According to HSE06, Mn2CoZn (space group P4mm) (remark: without LO-TO splitting) has a top optical phonon of 227 cm⁻¹.